First-principles data

Task: estimate the RPBE on rescaled PBEsol geometries result for the N-terminated (111) surface of titanium nitride (TiN) (Fm-3m) (unreconstructed) (remark: not checked against measurements).
Answer: surface energy (chemical potentials midway between the pure elements' limits) 2.94 J/m2

Q: What does LDA on r2SCAN+rVV10 geometries give for a vacuum-separated Hf0.5Zr0.5O2 (100) slab containing 7 cation layers and constructed from the monoclinic structure (space group P21/c) (Hf and Zr in alternate planes, bare) (remark: not checked against measurements)?
A: The surface energy (mean of both faces) is 2.18 J/m2, the energy relative to the bulk monoclinic (P21/c) phase is 532.4 meV per cation and the magnitude of the difference between its faces' vacuum levels is 0.19 eV.

Q: What does PBEsol on r2SCAN+rVV10 geometries give for a free-standing (112) film of 7 cation layers cut from tetragonal (P42/nmc) ZrO2 (indexed on a 3.6 × 3.6 × 5.2 Å cell, bare) (remark: not checked against measurements)?
A: The surface energy (mean of both faces) is 1.55 J/m2, the energy relative to the bulk monoclinic (P21/c) phase is 591.1 meV per cation, the energy of the crystal that it was cut from relative to the bulk monoclinic (P21/c) phase is 78.7 meV per cation and the magnitude of the difference between its faces' vacuum levels is 0.00 eV.

Task: estimate the RPBE//rev-vdW-DF2 result for the (010) surface of titanium monosilicide (TiSi) (Pnma) (axes: 6.5 × 3.6 × 5.0 Å) (remark: not checked against measurements).
Answer: surface energy 1.74 J/m2

Task: estimate the RPBE on rescaled PBEsol geometries result for the (113) surface of cobalt disilicide (CoSi2) (fluorite structure, unreconstructed, terrace ending in a whole Si-Co-Si layer, vicinal to (111), third lowest-energy edge termination in PBEsol at midway chemical potentials, whose least coordinated atom is Co with 4 neighbours, with 1 fewer Si atom per period than the crystal and its terraces would have) (remark: not checked against measurements).
Answer: surface energy (chemical potentials midway between the pure elements' limits) 1.95 J/m2

Q: What does rev-vdW-DF2 give for the (211) surface of tungsten disilicide (WSi2) (I4/mmm) (outer planes as cut: Si/W/Si/Si at depths of 0.0/0.5/1.0/1.4 Å, axes: 3.2 × 3.2 × 7.9 Å) (remark: not checked against measurements)?
A: The surface energy is 2.54 J/m2.

Q: What does r2SCAN+rVV10 on rescaled PBEsol geometries give for the (3 2 -3) surface of MoSi2 (C11b structure, unreconstructed, vicinal to (110)) (remark: not checked against measurements)?
A: The surface energy is 2.79 J/m2.

Task: estimate the PBEsol on r2SCAN+rVV10 geometries result for a free-standing (100) film of 3 cation layers cut from body-centred tetragonal (P42/mnm) AlN (indexed on a 5.3 × 5.3 × 3.1 Å cell, bare) (remark: not checked against measurements).
Answer: surface energy (mean of both faces) 1.65 J/m2, energy relative to the bulk wurtzite (P63mc) phase 639.0 meV per cation, energy of the crystal that it was cut from relative to the bulk wurtzite (P63mc) phase 76.8 meV per cation and magnitude of the difference between its faces' vacuum levels 0.00 eV

Q: What does LDA on r2SCAN+rVV10 geometries give for a slab model of the tetragonal HfO2 (100) surface (P42/nmc, free-standing, 8 cation layers) (indexed on a 3.6 × 3.6 × 5.2 Å cell, with 3 × (O replaced by NH) on each face per 37 Å² cell) (remark: not checked against measurements; it may have no barrier to the lower form; only metastable)?
A: The surface energy (mean of both faces, relative to the crystal and free NH3 and H2O at 0 K) is 2.87 J/m2 and the energy relative to the bulk monoclinic (P21/c) phase and free NH3 and H2O at 0 K is 938.3 meV per cation.

Task: estimate the one-shot HSE06 on r2SCAN+rVV10 orbitals and geometries result for an isolated slab of 4 cation layers cleaved from bulk rutile SnO2 (P42/mnm) along the (110) plane (at -2% biaxial strain, bare) (remark: not checked against measurements).
Answer: surface energy (mean of both faces, relative to the equally strained crystal) 1.20 J/m2, energy relative to the bulk rutile (P42/mnm) phase without strain 433.1 meV per cation and energy of the equally strained crystal that it was cut from relative to the bulk rutile (P42/mnm) phase without strain 45.6 meV per cation

Q: What does RPBE//rev-vdW-DF2 give for the (103) surface of niobium trialuminide (NbAl3) (I4/mmm) (outer planes as cut: Nb/Al/Al/Al at depths of 0.0/0.6/1.2/1.7 Å, axes: 3.8 × 3.8 × 8.6 Å) (remark: not checked against measurements)?
A: The surface energy (at mid-range chemical potentials) is 2.60 J/m2.

Task: estimate the r2SCAN on r2SCAN+rVV10 geometries result for anatase TiO2 (100) (bulk I41/amd, free-standing slab, 6 cation layers) (bare) (remark: not checked against measurements).
Answer: surface energy (mean of both faces) 0.76 J/m2 and magnitude of the difference between its faces' vacuum levels 0.00 eV

Q: What does r2SCAN+rVV10 give for a free-standing β-Ga2O3 (010) slab (C2/m phase) with 9 cation layers (indexed on a 12.2 × 3.0 × 5.8 Å cell, bare) (remark: not checked against measurements)?
A: The surface energy (mean of both faces) is 1.87 J/m2, the energy relative to the bulk β (C2/m) phase is 449.2 meV per cation and the magnitude of the difference between its faces' vacuum levels is 0.00 eV.

Task: estimate the r2SCAN on r2SCAN+rVV10 geometries result for a free-standing (100) film of 2 cation layers cut from body-centred tetragonal (P42/mnm) ZnO (indexed on a 5.5 × 5.5 × 3.3 Å cell, bare) (remark: not checked against measurements).
Answer: surface energy (mean of both faces) 0.71 J/m2, energy relative to the bulk wurtzite (P63mc) phase 462.4 meV per cation, energy of the crystal that it was cut from relative to the bulk wurtzite (P63mc) phase 65.5 meV per cation and magnitude of the difference between its faces' vacuum levels 0.00 eV

Task: estimate the rev-vdW-DF2 result for the (001) surface of CuAl (C2/m) (outer planes as cut: Cu/Cu/Al/AlCu at depths of 0.0/0.1/1.3/1.4 Å, axes: 12.1 × 4.1 × 6.9 Å) (remark: not checked against measurements).
Answer: surface energy (at mid-range chemical potentials) 1.72 J/m2, surface energy (Al-poor limit) 1.63 J/m2 and surface energy (Al-rich limit) 1.81 J/m2

Q: What does r2SCAN+rVV10//rev-vdW-DF2 give for the (021) surface of zirconium disilicide (ZrSi2) (Cmcm) (outer planes as cut: Si/Zr/Zr/Si at depths of 0.0/0.7/0.9/1.6 Å, axes: 3.7 × 14.8 × 3.7 Å) (remark: not checked against measurements)?
A: The surface energy (at mid-range chemical potentials) is 2.10 J/m2.